compound; system; theory; r_Sc–Si (new bond in product 1) [Å]; MBO of the newly formed Sc–Si bond in product 1; Hirshfeld stockholder charge on the first product's scandium atom [e]; new H–N bond length in the second product [Å]; Mayer bond order (MBO) of the newly formed H–N bond in the second product
gas-phase silylation Sc(Me-amd)3 + SiH4 → Sc(Me-amd)2(SiH3) + HMe-amd; HMe-amd: N,N'-dimethylacetamidine, Me-amd: N,N'-dimethylacetamidinate; ωB97X-D3(BJ); 2.72; 0.82; 0.51; 1.00; 0.97